{"compound": "surface reaction MoO2Cl2_ads → MoO2Cl_ads + Cl_ads on single-crystal Mo(110)", "method": "rev-vdW-DF2", "remark": "this method puts whole depositions too far uphill", "reaction energy at infinite separation of the adsorbed species [eV]": -0.38}
{"compound": "reaction Ru(PhEt)* + O* → Ru(cyclo[C(CHCH3)CHCHCHCHCH])* + OH* on Ru(10-11)", "system": "PhEt: ethylbenzene", "method": "r²SCAN+rVV10//rev-vdW-DF2", "remark": "this method puts whole depositions too far uphill", "reaction energy at infinite separation of the adsorbed species [eV]": -0.39}